| compound | space group | system | functional | remark | result |
|---|---|---|---|---|---|
| the aqueous cleavage of the Si-O bond of SiF3-OSi(OH)3 (a cluster model of SiO2) by HF | - | 2 further explicit waters, etchant at 1 mol/L, associative path | ωB97M-V/SMD//B3LYP-D4 | this method missed its lab check | gas-phase electronic component of the free-energy barrier at 25 °C 32.8 kJ mol⁻¹; ΔΔG‡_solv (continuum model, 25 °C) -59.4 kJ mol⁻¹; zero-point correction to the Gibbs free energy barrier at 25 °C 9.5 kJ mol⁻¹; thermal enthalpy component of the free energy barrier at 25 °C -2.7 kJ mol⁻¹; entropic contribution (−TΔS‡) to the Gibbs free energy of activation at 25 °C 58.1 kJ mol⁻¹ |
| β-Ga2O3 | - | Be–Hf complex (Be_{Ga}–Hf_{Ga}), lowest formation energy configuration for each q | r2SCAN | not checked against measurements | algebraically smallest eigenvalue of P_ij, the elastic dipole tensor, in the 0 charge state (positive if the crystal expands) -2.5 eV; middle principal value of the elastic dipole tensor P_ij at q = 0 (positive = expands the crystal) -1.0 eV; P_1 in the 0 charge state (elastic dipole principal values ordered P_1 ≥ P_2 ≥ P_3, positive for dilatation of the crystal) -0.5 eV |
| amorphous InGaZnO4 (cooled at 3 K/ps) | - | O atom (bonded to 1 Ga and 2 Zn; 3.06 Å from the defect) at interstitial H (charge -1; as a hydroxyl; nearest metals Ga at 2.4 Å, Ga at 2.4 Å, Zn at 2.6 Å, Ga at 3.2 Å and Ga at 3.3 Å) | LAK on r2SCAN geometries | such values missed their lab check; a learned potential made the glass; it may ionize in a larger cell; metals trap two of the electrons, and in HSE06 such forms are almost never as stable as charge +1 | ¹⁷O quadrupole coupling constant (C_Q) -5.56 MHz |
| lone zirconium atom on a free-standing one-layer 1T-PtS2 membrane with two S vacancies, one in each face and as near each other as possible | - | - | HSE06+rVV10 on r2SCAN+rVV10 geometries | the same calculation in r2SCAN+rVV10 missed its lab check; the empty opening is metastable; a lower state that displaces an atom of the sheet isn't counted | adsorption energy at the most stable site, relative to the isolated atom (positive = bound) 7.79 eV; ΔE_min (ref. adatom on pristine sheet) -1.93 eV |
| polar orthorhombic (Pca21) HfO2 with Nd on 6.25% of the cation sites and compensating vacancies on 1.56% of the O sites | - | (111) film at -2% biaxial strain, one quasi-random Hf30Nd2O63 cell, uniform polarization reversal with the polar and spacer layers swapping roles | r2SCAN+rVV10 | this method missed its lab check; real films switch at far lower fields | intrinsic E_c from the steepest slope of the path (forward) 8.8 MV/cm; homogeneous-switching coercive field from the path's steepest slope, backward 9.7 MV/cm |
| Ir(CH2CHCH2)2(ads) → Ir(CH2CHCH2)(CH2CHCH)(ads) + H(ads) on the Ir(111) surface | - | - | rev-vdW-DF2 | this method missed its lab check | activation energy (E_a) relative to the adsorbed reactant state 0.40 eV |
| monoclinic HfO2 | P21/c | In on Hf's site next to interstitial Cu, in its lowest form at each charge | HSE06 | not checked against measurements | relaxation volume in charge state 0 8.5 Å^3; formation energy sensitivity to equibiaxial tensile strain in the (001) plane for the defect with charge 0, ∂E_form/∂ε -138 meV/%; dE_f/dε (uniaxial stress ∥ [100], tensile ε > 0, q = 0) -60 meV/% |
| a-In–Ga–Zn–O with cation ratio In:Ga:Zn = 5:1:3 | - | Zn atom (neighbours O at 1.90, 1.97 and 1.99 Å; H at 1.66 Å; nearest metal Zn at 2.63 Å; 1.66 Å from the defect) at an O vacancy holding one H (charge +1; as H on metal; the missing O was bonded to 2 In and 2 Zn; nearest metals Zn at 1.8 Å, In at 2.2 Å, In at 2.2 Å, Zn at 2.9 Å and Zn at 3.5 Å) | HSE06 on r2SCAN geometries | such values missed their lab check; a learned potential made the glass | zinc-67 quadrupolar coupling C_Q -17.2 MHz; EFG tensor asymmetry 0.24 |